First-principles data

- spinel ZnSc2O4, oxygen self-interstitial, growth conditions most conducive to defect formation: r2SCAN with HSE06 band edges (remark: further charges may be stable) ΔE_f(q = +1) with the Fermi energy at the VBM 1.83 eV, ΔE_f(q = 0) with the Fermi energy at the VBM 2.95 eV, ΔE_f(q = -1) with the Fermi energy at the VBM 6.22 eV, ΔE_f(q = -2) with the Fermi energy at the VBM 9.13 eV
- WMoS4 (#164), nitrogen incorporated on the sulfur sublattice, 2d (1/3, 2/3, z) with z = 0.94, growth limit where the defect's ΔH_f is lowest: r2SCAN+rVV10 with HSE06 band edges ΔE_f(q = 0) with the Fermi energy at the VBM 1.46 eV, ΔE_f(q = -1) with the Fermi energy at the VBM 1.93 eV
- SrAgP (#194), iron incorporated on the silver sublattice, growth conditions most conducive to defect formation: r2SCAN with HSE06 band edges ΔE_f(q = +1) with the Fermi energy at the VBM 0.64 eV, ΔE_f(q = 0) with the Fermi energy at the VBM 0.76 eV, ΔE_f(q = -1) with the Fermi energy at the VBM 1.71 eV
- antifluorite K2Te, potassium vacancy defect, growth conditions most conducive to defect formation: r2SCAN+rVV10 with HSE06 band edges (remark: further charges may be stable) ΔE_f(q = 0) with the Fermi energy at the VBM 1.19 eV, ΔE_f(q = -1) with the Fermi energy at the VBM 2.36 eV
- 2H-SiC, boron incorporated on the carbon sublattice, growth conditions most conducive to defect formation: r2SCAN with HSE06 band edges ΔE_f(q = +2) with the Fermi energy at the VBM 2.75 eV, ΔE_f(q = 0) with the Fermi energy at the VBM 2.08 eV, ΔE_f(q = -1) with the Fermi energy at the VBM 2.90 eV
- GaAl3O6 (#2), gallium vacancy defect, growth conditions most conducive to defect formation: r2SCAN with HSE06 band edges (remark: further charges may be stable) ΔE_f(q = +3) with the Fermi energy at the VBM 3.82 eV, ΔE_f(q = +2) with the Fermi energy at the VBM 4.04 eV, ΔE_f(q = +1) with the Fermi energy at the VBM 5.06 eV, ΔE_f(q = 0) with the Fermi energy at the VBM 6.14 eV, ΔE_f(q = -1) with the Fermi energy at the VBM 8.01 eV, ΔE_f(q = -2) with the Fermi energy at the VBM 10.31 eV
- CaCuP (P63/mmc), Sm on Ca's site, in the growth that favours it most: r2SCAN with HSE06 band edges ΔE_f(q = +1) with the Fermi energy at the VBM 0.56 eV, ΔE_f(q = 0) with the Fermi energy at the VBM 0.82 eV
- monoclinic La2SiO5, hydrogen interstitial, growth conditions most conducive to defect formation: r2SCAN with HSE06 band edges (remark: further charges may be stable) ΔE_f(q = +1) with the Fermi energy at the VBM -1.95 eV, ΔE_f(q = -1) with the Fermi energy at the VBM 5.82 eV
- La2(SeO3)3 (#62), chlorine incorporated on the oxygen sublattice, Wyckoff position 4c at (0.16, 0.25, 0.07), growth conditions giving the defect its lowest formation energy: r2SCAN with HSE06 band edges ΔE_f(q = +1) with the Fermi energy at the VBM -0.96 eV, ΔE_f(q = 0) with the Fermi energy at the VBM 0.82 eV, ΔE_f(q = -1) with the Fermi energy at the VBM 3.43 eV
- anatase TiO2 (#141), arsenic interstitial, growth conditions most conducive to defect formation: r2SCAN with HSE06 band edges (remark: further charges may be stable) ΔE_f(q = +5) with the Fermi energy at the VBM -11.09 eV, ΔE_f(q = +3) with the Fermi energy at the VBM -5.29 eV
- Ga7Se10 (#155), iodine incorporated on the selenium sublattice, 9d (0.59, 0, 0), at the defect's most favourable chemical potentials: r2SCAN+rVV10 with HSE06 band edges (remark: further charges may be stable) ΔE_f(q = +1) with the Fermi energy at the VBM -0.20 eV, ΔE_f(q = 0) with the Fermi energy at the VBM 1.78 eV, ΔE_f(q = -1) with the Fermi energy at the VBM 3.64 eV
- Sr5CaAl2O8F2 (#42), chlorine incorporated on the oxygen sublattice, Wyck. 16e, frac. coords 0.14 0.15 0.83, defect's lowest-energy growth limit: r2SCAN with HSE06 band edges ΔE_f(q = +1) with the Fermi energy at the VBM -1.24 eV